Ge1 O4 Sn1 [Cmmm, orthorhombic] was studied in hybrid DFT (HSE06), where its ΔEf equals -1.6 eV/atom.
Ag1 In1 Te4 Zn2 [I4̄, tetragonal] was studied in hybrid DFT (HSE06), where its calculated min. direct gap equals 1.34 eV.
Within a fit to the RPA's screening (on r2SCAN's bands), As1 F6 Tl1 [R3̄, rhombohedral] is found to have an inverse screening length of 1.38 Å⁻¹.
Within HSEsol, Ag3Se4Cl [C2] is found to have a volumetric mass density of 5.64 g/cm^3 and a formation energy ΔEcp relative to the most competing phases of 63 meV atom⁻¹.
the Co2 Si1 Zn1 (331) surface [Fm3̄m, cubic] was studied in DFT (r2SCAN), where its γ_surf equals 2.0 J/m².
A (0001)-oriented surface of keithconnite (Pd₂₀Te₇) was studied in r2SCAN+rVV10, where its work function Φ equals 4.7 eV.
B1 Fe1 Si1 [Cmcm, orthorhombic] was studied in DFT (r2SCAN), where its atomic volume equals 10 Å3/atom.
MgHg2Te3 [Cc] was studied in AMSET without the carriers' screening of phonons (r2SCAN's bands fitted to HSE06's, with spin-orbit coupling), where its μe (AMSET, 300 K) equals 567 cm²/(V s), its AMSET power factor at 300 K and optimal electron doping equals 2.5 μW/(cm K²), its Seebeck coefficient calculated with AMSET at 300 K and an electron concentration of 10¹⁹ cm⁻³ equals -60 μV/K, its maximum figure of merit zT under electron doping at 300 K using an assumed lattice thermal conductivity equals 0.07, its AMSET electron mobility along the second-best axis at 300 K equals 567 cm²/(V s) and its electron POP scattering rate at 300 K (undoped crystal) equals 36.2 per ps.
Within r2SCAN+U, 2H-CuCrO₂ is found to have a volumetric mass density of 5.60 g/cm^3 and a formation energy ΔEcp relative to the most competing phases of -59 meV atom⁻¹.
C1 I5 Y4 [C2/m, monoclinic] was studied in optB86b-vdW, where its calculated electronic band gap equals 0.0 eV.
Cu5 O10 V2 [P2₁/c, monoclinic] (gap: own, wavelength: 263, period: 136, width: 41, height: 204) was studied in r2SCAN+U, with independent particles, where its refractive index n of the film at 263 nm equals 2.26 and its extinction coefficient k of the film at 263 nm equals 1.14.
Within DFT (r2SCAN), Bi1 Mg14 Sn1 [P6̄m2, hexagonal] is found to have a volumetric mass density of 3.02 g/cm^3, a formation energy ΔEcp relative to the most competing phases of 61 meV atom⁻¹, a cohesive energy of 1.88 eV/atom and a DOS at the Fermi level of 0.38 per eV per atom.